Formula	Case	Method	Remark	Result
a-SiO2 after densification	one HF molecule, most favorable site in one cell, center to nearest glass atom 2.53 Å before insertion, shortest contact after insertion 1.63 Å for H–O, no thermal motion	r2SCAN+rVV10	the glass is a bond-switching model	net Bader charge on the molecule -0.05 e; length of the intramolecular bond (r_intra) 0.960 Å; max. glass-atom displacement 0.09 Å; glass deformation energy E_def 0.09 eV
low-density a-InGaZnO4 model with ρ = 5.53 g·cm⁻³	O atom (bonded to 2 In, 1 Ga and 1 Zn; 3.54 Å from the defect) at an O vacancy holding one H (charge +1; as H on metal; the missing O was bonded to 2 In and 1 Zn; nearest metals In at 1.9 Å, In at 2.0 Å, In at 3.2 Å, Zn at 3.4 Å and In at 3.4 Å)	r2SCAN meta-GGA	such values missed their lab check; a learned potential made the glass; includes a lasting rearrangement of the glass	¹⁷O quadrupolar coupling constant C_Q 2.13 MHz; η (EFG) 0.43
Ru(0001) slab with an ordered (2×2) overlayer of O adatoms in threefold hcp positions (¼ monolayer)	surface Ru atom (bonded to 2 H and 9 Ru, and to Si of the adsorbate; 1.0 Å below the adsorbate-free surface's top heavy atom) beside reacted SiH3Cl (split into ClHSi (on O and Ru) and 2 × H (on Ru)), adsorbed at an areal density of 0.99/nm²	r2SCAN ΔSCF on r2SCAN+rVV10 geometries	its lab check passed, but had no case like this; other products may be lower	binding energy Eb of the ruthenium 3d5/2 level with respect to the Fermi energy after calibration to one experimental line 279.80 eV; Ru 3d5/2 CLS relative to the substrate component -0.20 eV; initial-state term of ΔEB(Ru 3d5/2) relative to the substrate line -0.27 eV; final-state term of ΔEB(Ru 3d5/2) relative to the substrate peak 0.07 eV
m-HfO2	hafnium-site lanthanum, charge 0, spin 1/2, about C1 symmetry, nucleus: Hf with 7 O at 2.00 to 2.30 Å, 2.1 Å from the atom with the most spin	HSE06 hybrid DFT	-	spin-up minus spin-down electron count in the atom's Voronoi cell -0.013 electrons; s-orbital spin population in the atom's PAW sphere -0.001 electrons; d-projected spin magnetization within the atom's PAW sphere -0.013 electrons